{"compound": "O-site vacancy in 5:1 In:Zn amorphous oxide (cation atomic ratio)", "system": "174-atom sample no. 7, Fermi level at the conduction band minimum, against ½O2", "method": "DD-PBE0", "remark": "a learned potential made the glass; not checked against measurements; the highest saddle's energy is only estimated; corrected for the glass's own relaxation", "lowest formation energy plus long-range migration barrier (charge +2) [eV]": 2.27}
{"compound": "CaF2", "space_group": "Fm-3m", "system": "interstitial B", "method": "r²SCAN with HSE06 band edges", "remark": "a lower state may be missing; such peaks were too low in GaN", "emission peak if radiative (hole capture at charge +1) [eV]": 2.27}
{"compound": "α-alumina", "space_group": "R-3c", "system": "K_i defect", "method": "DD-RSH-CAM", "distance from the K atom to its nearest neighbour, O (charge +1) [Å]": 2.17, "distance from the K atom to its nearest neighbour, O (charge 0) [Å]": 2.21}
{"compound": "formation of the Co(CO)2⁺/NO⁻ ion pair in electron collisions with free Co(CO)2(NO) molecules", "method": "PBE0-D3(BJ)//ωB97X-D3(BJ)", "remark": "not checked against measurements", "thermochemical threshold energy at 0 K [eV]": 8.45}
{"compound": "wurtzite GaN with Dy on 8.33% of the cation sites", "system": "stress-free, one quasi-random Ga44Dy4N48 cell, single domain", "method": "HSE06", "remark": "not checked against measurements", "piezoelectric constant e33 [C/m²]": 1.05, "piezoelectric constant e31 [C/m²]": -0.47, "piezoelectric constant e15 [C/m²]": -0.29, "piezoelectric constant e31,f of a clamped film [C/m²]": -0.81}
{"compound": "ZnO (P63mc) with Ti on 2.08% of the Zn sites (8.8×10²⁰ cm⁻³)", "system": "periodic array of neutral dopants, at the undoped r2SCAN lattice, no spin-orbit coupling", "method": "LAK on r²SCAN geometries", "remark": "not checked against measurements; the Fermi level is uncertain", "Fermi level above the conduction band edge [eV]": 1.386}
{"compound": "a-InGaZnO (In:Ga:Zn = 4:2:3)", "system": "O atom (bonded to 1 In, 1 Ga and 1 Zn; 1.86 Å from the defect) at interstitial H (charge -1; as a hydroxyl; nearest metals Ga at 2.3 Å, Zn at 2.5 Å, Zn at 2.5 Å, Zn at 2.5 Å and Ga at 2.6 Å)", "method": "HSE06 on r²SCAN geometries", "remark": "such values missed their lab check; a learned potential made the glass; it may ionize in a larger cell; metals trap two of the electrons, and in HSE06 such forms are almost never as stable as charge +1", "quadrupole coupling C_Q of ¹⁷O [MHz]": -3.42}
{"compound": "Ru3Al2B2", "space_group": "Cmmm", "system": "r2SCAN structure, axes c < a < b", "method": "LAK + Boltzmann transport with a constant mean free path", "remark": "the same calculation in r2SCAN missed its lab check", "ordinary weak-field Hall coefficient at 295 K (negative if electron-like) (field along a) [×10⁻¹⁰ m³/C]": 0.380, "ordinary weak-field Hall coefficient at 295 K (negative if electron-like) (field along b) [×10⁻¹⁰ m³/C]": 1.28, "ordinary weak-field Hall coefficient at 295 K (negative if electron-like) (field along c) [×10⁻¹⁰ m³/C]": -0.869, "ordinary weak-field Hall coefficient at 295 K (negative if electron-like) (averaged over directions) [×10⁻¹⁰ m³/C]": 0.262}
{"compound": "pyrite-type osmium dioxide", "system": "r2SCAN structure", "method": "HSE06", "mean Fermi velocity [×10⁵ m/s]": 4.20}
{"compound": "monoclinic-phase HfO2(001) capacitor with Ti3AlC(001) electrodes", "system": "Ti atom (bonded to 1 C at 2.13 Å, 1 O at 2.41 Å and 4 Al at 2.76 to 3.10 Å; bonded to the added O; in the electrode's outer plane) at interstitial O (2.1 Å into the monoclinic HfO2(001) from the electrode's outer plane) in a stack", "method": "r²SCAN ΔSCF", "remark": "atoms' shifts narrowly missed their lab check; one small model of the interface; includes a wider rearrangement of the stack; the stack's own moments are left out", "core-level Ti 2p3/2 binding energy (from the Fermi level, calibrated to one measured line) [eV]": 454.39, "core-level Ti 2p binding-energy shift (relative to the mean line inside the electrode without the defect) [eV]": 0.22}
{"compound": "dissociation of an isolated CoCl(CO) molecule into Co(CO) and Cl⁻ upon capture of a free electron", "method": "PBE0-D3(BJ)//ωB97X-D3(BJ)", "remark": "not checked against measurements", "thermochemical threshold energy at 0 K [eV]": 1.22}
{"compound": "vapor-phase conversion of MoCl4 and Si2H6 into MoHCl3 and SiH3SiH2Cl by exchange of ligands", "method": "ωB97X-D3(BJ)", "Mo-Cl distance (reacting bond in the first reactant) [Å]": 2.22, "Mo-Cl Mayer bond order (reacting bond in the first reactant)": 1.12, "Hirshfeld charge on the Mo in the first reactant [e]": 0.61, "Si-H distance (reacting bond in the second reactant) [Å]": 1.49, "Si-H Mayer bond order (reacting bond in the second reactant)": 0.95, "Hirshfeld charge on the Si at the reaction site in the second reactant [e]": 0.2}
{"compound": "HCN on Al/Ni-terminated NiAl(110) with 7.5 preadsorbed Al(CH3) per nm²", "system": "0.94 nm² cell", "method": "rev-vdW-DF2", "remark": "this method missed its lab check on clean surfaces; an adsorbed state may be short-lived", "adsorption energy (negative if bound) [eV]": -0.46, "change in adsorption energy from the clean surface (positive if weaker) [eV]": 0.76}
{"compound": "Rh (rhodium)", "space_group": "Fm-3m", "system": "freestanding 1.1 nm thick membrane with (111) surface orientation, made, 5 atomic layers, with 8 N atoms/nm² adsorbed in an ordered layer on the top face", "method": "r2SCAN", "remark": "magnetic here, unlike the bulk, perhaps spuriously; the adsorbed layer is unstable against desorbing as molecules", "height of N above the film's highest atom [Å]": 1.07, "shortest distance from adsorbed N to Rh [Å]": 1.84}
{"compound": "tetragonal (P42/nmc) HfO2 with Ba on 6.25% of the cation sites and compensating vacancies on 3.12% of the O sites", "system": "clamped to the polar phase's (001) plane at +2% biaxial strain, in its own lowest orientation, one quasi-random Hf30Ba2O62 cell", "method": "PBEsol", "remark": "not checked against measurements; the tetragonal cell is distorted, and is tetragonal only on average", "mean optical permittivity": 5.01}
{"compound": "reaction Mo(PhEt)* + O* → Mo(cyclo[C(CHCH3)CHCHCHCHCH])* + OH* on Mo(111)", "system": "PhEt: ethylbenzene", "method": "rev-vdW-DF2", "C-H distance in the transition state (breaking bond) [Å]": 1.45, "H-O distance in the transition state (forming bond) [Å]": 1.28, "magnitude of the transition state's imaginary frequency (rigid slab) [cm-1]": 1463, "net Bader charge on the adsorbate in the transition state [e]": -1.08, "zero-point correction to the forward barrier [eV]": -0.15}
{"compound": "CoSi2", "space_group": "Fm-3m", "system": "off-center O on Co's site", "method": "r2SCAN", "relaxation volume (192-site supercell) [Å³]": 5.2, "distance from the defect atom to the nearest Si atom [Å]": 1.72, "displacement of the O defect atom from the center of its site [Å]": 1.00, "Bader charge of the O defect atom [e]": -1.68}
{"compound": "diamond cubic Si", "space_group": "Fd-3m", "system": "As on Si's site next to interstitial F, charge +1, spin 1/2, about Cs symmetry, nucleus: Si with 4 Si at 2.34 to 2.36 Å, 5.51 Å from the atom with the most spin, mean of 2 alike", "method": "HSE06", "remark": "this charge is never the stable one; probably depends on the cell's size; the isotropic part lacks core polarization", "principal ²⁹Si hyperfine value (smallest in size) [MHz]": -24.2, "principal ²⁹Si hyperfine value (middle in size) [MHz]": -24.5, "principal ²⁹Si hyperfine value (largest in size) [MHz]": -27.9}
{"compound": "reconstruction of the clean β-phase Ga2O3 (010) face, with 10.2 O removed per nm² and 2 F put in place of each", "system": "1.37 nm² cell", "method": "RPBE//r²SCAN+rVV10", "remark": "a rebuilt layer, which a real surface needn't reach", "shift of the vacuum level from the unmodified surface (against the potential deep in the slab) [eV]": 0.82}
{"compound": "an SnS-type monolayer of SnS", "system": "at +2% strain along the armchair axis with the other axis held, relaxed from a polar start", "method": "HSE06 on r²SCAN+rVV10 geometries", "remark": "not checked against measurements", "computed band gap [eV]": 2.2}
{"compound": "gaseous Ru(CO)3(N2)⁻", "system": "doublet, anion of: tricarbonyl(dinitrogen)ruthenium", "method": "ωB97X-D3(BJ)", "largest C-Ru-N angle [degrees]": 149}
{"compound": "bcc Ta Σ3[1-10](22-1)/(001) ATGB", "method": "PBEsol + SOC + Landauer transport", "remark": "the same calculation in r2SCAN missed its lab check", "specific resistance [fΩ m²]": 0.542, "mean electron reflection probability (incident from the (22-1) grain) [%]": 48.2, "mean electron reflection probability (incident from the (001) grain) [%]": 49.9, "Landauer conductance per area [×10¹⁵ S/m²]": 0.9049}
{"compound": "H atom loss from gaseous NiHF to form NiF", "method": "PBE0-D3(BJ)//ωB97X-D3(BJ)", "remark": "not checked against measurements", "bond dissociation energy at 0 K [eV]": 2.81}
{"compound": "amorphous form of InGaZnO4", "system": "nearest metal to an H on metal at interstitial H (charge -1)", "method": "r²SCAN ΔSCF", "remark": "not checked against measurements; a learned potential made the glass; some sites aren't minima in HSE06; some sites include a lasting rearrangement of the glass; most sites probably have a lower form", "scatter (1σ) of the core-level Ga 2p binding-energy shift (over 17 sites where that is Ga) [eV]": 0.24}